DFT results

- O-deficient site (V_O) with added S close to the a-ZrO$_{2}$/a-Al$_{2}$O$_{3}$ interface, depth in a-Al$_{2}$O$_{3}$ = 0.1 Å, relative to interface 1: HISS (remark: one site in one model; the passivant doesn't stay bonded at the defect; includes a wider rearrangement of the stack; an unsure charge correction; the same calculation in HSE06 missed its lab check) +6/+2 trap level above the valence band edge of amorphous ZrO$_{2}$ 2.64 eV
- O-deficient site (V_O) with added N close to the a-ZrO$_{2}$/a-SiO$_{2}$ interface, depth in a-ZrO$_{2}$ = 1.2 Å, relative to interface 1: hybrid DFT (HSE06) (remark: one site in one model; the defect moves or rebonds away from this site; includes a wider rearrangement of the stack; an unsure charge correction; this method missed its lab check) +5/+4 trap level above the valence band edge of amorphous ZrO$_{2}$ 1.91 eV, +4/-1 trap level above the valence band edge of amorphous ZrO$_{2}$ 2.44 eV